DFT results

| Formula | Symmetry | measured | Functional | Remark | Formation energy [eV per atom] |
|---|---|---|---|---|---|
| Hf1 S8 Ta1 W2 | #187 | - | DFT-LDA | doubtful: it includes the strain energy of another functional's geometry | -1.14 |
| Au1 Cu3 Sn4 | #51 | - | r2SCAN+rVV10 | doubtful: it includes the strain energy of another functional's geometry | -0.03 |
| Y3LuO6 | R3 | - | DFT (PBE) | - | -3.53 |
| ordered Sn₀.₂Si₀.₈C | #156 | - | PET-OMAD-S (machine-learned potential) | - | 0.04 |
| B6P5As | Cm | - | r2SCAN+D3(BJ) | doubtful: it includes the strain energy of another functional's geometry | -0.43 |
| ordered Ta₀.₂₅Nb₀.₇₅O₂ | #47 | - | DFT (PBE) | - | -2.57 |
| Eu1 F1 N1 Sr1 | #160 | - | SevenNet-0 (machine-learned potential) | - | -1.95 |
| ordered GeS₀.₅Se₀.₅ | #31 | - | rVV10 | - | -0.34 |
| Al3 As1 In1 N3 | #156 | - | PBE+D3(BJ) | doubtful: it includes the strain energy of another functional's geometry | -0.56 |
| As2 Ca2 O1 Sr2 | #44 | - | SevenNet-0 (machine-learned potential) | - | -1.66 |
| Zr3HfSe8 | R-3m | - | DFT (PBE) | doubtful: it includes the strain energy of another functional's geometry | -1.03 |
| NaTlTe2 | I-4m2 | - | DFT (PBEsol) | - | -0.28 |
| F2 Ge1 | #62 | F2 Ge1 (P212121): formation enthalpy = -157.35 kcal/mol (298 K) | PET-MAD-S 1.6 (machine-learned potential) | doubtful: it includes the strain energy of another functional's geometry | -2.18 |
| ordered TlGaSe₀.₅Te₁.₅ | #65 | - | DFT (PBEsol) | - | -0.37 |
| Ti3CoSi8 | Pm-3m | - | DFT (PBEsol) | - | -0.20 |
| Ba2 O9 Sr1 Ti3 | #65 | - | DFT (PBE) | - | -3.13 |
| Al7 Au3 Lu1 | #167 | - | DFT (PBE) | - | -0.49 |
| ordered Ta₀.₅Nb₀.₅P | #1 | - | SCAN | doubtful: it includes the strain energy of another functional's geometry | -1.02 |
| ordered Sn₀.₁Ge₀.₉ | #44 | - | DFT (PBE) | - | 0.02 |
| ordered SnS₀.₄Se₀.₆ | #166 | - | r2SCAN+rVV10 | doubtful: it includes the strain energy of another functional's geometry | -0.46 |
| Fe4 Mn1 V1 | #187 | - | DFT (PBE) | doubtful | 0.02 |
| O1 Se1 Ta1 | #31 | - | r2SCAN meta-GGA | doubtful: it includes the strain energy of another functional's geometry | -1.54 |
| Cr1 N3 Nb1 Ti1 | #156 | - | r2SCAN meta-GGA | doubtful: it includes the strain energy of another functional's geometry | -1.07 |
| Mo1 Nb2 S8 V1 | #6 | - | DFT (PBE) | doubtful: it includes the strain energy of another functional's geometry | -0.75 |
| ordered InSe₀.₆₂₅S₀.₃₇₅ | #6 | - | r2SCAN+rVV10 | doubtful: it includes the strain energy of another functional's geometry | -0.69 |
| Ba4TlCdSn2 | R-3m | - | SevenNet-0 (machine-learned potential) | - | -0.57 |
| Ca2 O6 Pt1 Ti1 | #12 | - | DFT (PBEsol) | - | -2.45 |
| ZrTiSe2Te2 | P2/m | - | PBE+D3(BJ) | - | -1.00 |
| Al2 N1 P1 | #46 | - | revPBE+D3(BJ) | doubtful: it includes the strain energy of another functional's geometry | -0.68 |
| Ag1 Cs1 Mo1 S4 | #216 | - | vdW-DF-cx | doubtful: it includes the strain energy of another functional's geometry | -0.54 |
| C1 Hf4 N3 | #65 | - | DFT-LDA | - | -1.96 |
| Mo4 Nb1 Ti1 | #10 | - | DFT (PBE) | - | -0.10 |